When the (111) surface of Au3Cu (Pm-3m) (4.6 Å film) is calculated with EAM (force field), the surface energy σ is 1.3 J/m^2.

When the (110) rock-salt scandium monosulfide surface (Fm$\bar{3}$m, no. 225) (3.6 Å thin film) is calculated with BLYP, the surface energy σ is 0.8 J/m^2.

We ran DFT-PBEsol on the (11$\bar{2}$0) trigonal GaCuSSe surface (P3m1, no. 156) (3.9 Å thin film) and found that its surface energy σ is 0.2 J/m^2.

When the (11-20) surface of HgZrS3 (R-3c) (9.9 Å film) is calculated with DFT-PBEsol, the surface energy σ is 0.5 J/m^2.

When the (111) L12 SnMg$_3$ surface (12.8 Å thin film) is calculated with WC (remark: doubtful: it includes the strain energy of another functional's geometry), the surface energy σ is 0.6 J/m^2.

When the (110) surface of Sc2InN3 (I4/mmm) (4.5 Å film) is calculated with SevenNet-0 (machine-learned potential), the surface energy σ is 0.9 J/m^2.

We ran MACE-MPA-0 (machine-learned potential) on the (100) surface of orthorhombic PtSi (Pnma) (8.4 Å film) and found that its surface energy σ is 1.5 J/m^2.

When a (010)-oriented surface of ordered In0.5Ga0.25Al0.25P (Cm) (8.0 Å thick) is calculated with PET-MAD-S 1.6 (machine-learned potential), the surface energy σ is 0.8 J/m^2.

When the (010) surface of ZrTiN2O (Cc) (5.4 Å film) is calculated with DFT-PBE, the surface energy σ is 1.2 J/m^2.

When the (111) cubic Ir$_3$Fe surface (Pm$\bar{3}$m, no. 221) (6.5 Å thin film) is calculated with revPBE (remark: doubtful: it includes the strain energy of another functional's geometry), the surface energy σ is 2.1 J/m^2.

When the (100) Cu2Sb-type manganese aluminum germanide surface (P4/nmm, no. 129) (9.6 Å thin film) is calculated with SevenNet-l3i5 (machine-learned potential), the surface energy σ is 1.3 J/m^2.

We ran DFT (LDA) on the (110) tetragonal PtRuNb$_2$ surface (P4/mmm, no. 123) (8.1 Å thin film) (remark: doubtful: it includes the strain energy of another functional's geometry) and found that its surface energy σ is 2.9 J/m^2.

We ran DFT-PBE on the (110) tetragonal NbVC$_2$ surface (P4/mmm, no. 123) (8.7 Å thin film) and found that its surface energy σ is 1.2 J/m^2.

When the (100) orthorhombic Cu$_2$MgO$_3$ surface (Pmmn, no. 59) (6.0 Å thin film) is calculated with MACE-MPA-0 (machine-learned potential), the surface energy σ is 0.9 J/m^2.

We ran rigid-ion Morse (force field) on the (001) surface of rutile SnO2 (P42/mnm) (6.5 Å film) and found that its surface energy σ is 2.4 J/m^2.

When the (10$\bar{1}$0) aluminum nitride surface (10.8 Å thin film) is calculated with revTPSS (remark: doubtful: it includes the strain energy of another functional's geometry), the surface energy σ is 2.3 J/m^2.

We ran WC on the (001) surface of MnP-type ZrTe (Pnma) (10.6 Å film) (remark: doubtful: it includes the strain energy of another functional's geometry) and found that its surface energy σ is 1.2 J/m^2.

As measured, InAs (F-43m) has a surface energy of 0.43 J/m² (single crystal, (110) face, indentation). When the (11-20) surface of wurtzite InAs (P63mc) (8.7 Å film) is calculated with SevenNet-l3i5 (machine-learned potential), the surface energy σ is 0.4 J/m^2.

We ran SevenNet-0 (machine-learned potential) on the (100) epsilon-dititanium nitride surface (P4$_2$/mnm, no. 136) (7.4 Å thin film) and found that its surface energy σ is 2.4 J/m^2.

When the (10$\bar{1}$0) trigonal Sc$_2$YN$_3$ surface (P$\bar{3}$m1, no. 164) (5.6 Å thin film) is calculated with DFT (LDA) (remark: doubtful: it includes the strain energy of another functional's geometry), the surface energy σ is 3.3 J/m^2.

We ran DFT-PBEsol on the (110) surface of MnCoPdNi (Pmm2) (8.5 Å film) and found that its surface energy σ is 1.9 J/m^2.

We ran DFT-PBEsol on the (0001) hexagonal Cd$_3$Th surface (P6$_3$/mmc, no. 194) (4.9 Å thin film) and found that its surface energy σ is 1.0 J/m^2.

When the (111) surface of fluorite-type CoSi2 (Fm-3m) (12.4 Å film) is calculated with SevenNet-l3i5 (machine-learned potential), the surface energy σ is 1.3 J/m^2.

In experiments on TiO2 (rutile, P42/mnm), the mean surface energy is 2.2 J/m² (anhydrous surface). When the (10$\bar{1}$1) trigonal titania surface (P3$_2$21, no. 154) (7.8 Å thin film) is calculated with Buckingham (force field), the surface energy σ is 0.4 J/m^2.

In the lab, In (I4/mmm) shows a mean surface energy of 0.674 J/m² (high temperature, near melting point). We ran PBE+rVV10L on the (001) bct indium surface (13.9 Å thin film) (remark: doubtful: it includes the strain energy of another functional's geometry) and found that its surface energy σ is 0.5 J/m^2.

When the (100) tetragonal ScMgSe$_2$I surface (I$\bar{4}$m2, no. 119) (6.4 Å thin film) is calculated with DFT-PBEsol, the surface energy σ is 0.4 J/m^2.

When the (010) surface of HfTi3N2 (Amm2) (13.9 Å film) is calculated with PET-OMAD-S (machine-learned potential), the surface energy σ is 2.0 J/m^2.

When the (100) surface plane of cuprostibite (dicopper antimonide) (4.0 Å thin film) is calculated with DFT-PBE, the surface energy σ is 0.6 J/m^2.

We ran DFT-PBEsol on the (100) tetragonal BiSr$_2$Cs$_5$Sb$_2$ surface (I4mm, no. 107) (9.0 Å thin film) (remark: doubtful: it includes the strain energy of another functional's geometry) and found that its surface energy σ is 0.3 J/m^2.

When the (11-20) surface of GaAlP2 (P3m1) (3.9 Å film) is calculated with DFT-PBE, the surface energy σ is 0.6 J/m^2.

We ran PET-OMat-S+D3(BJ) (machine-learned potential) on the (001) monoclinic NiRuSi$_2$ surface (P2$_1$, no. 4) (9.1 Å thin film) and found that its surface energy σ is 2.6 J/m^2.

When the (001) surface of Co3Se4 (C2/m) (5.3 Å film) is calculated with PET-OMat-S (machine-learned potential), the surface energy σ is 0.7 J/m^2.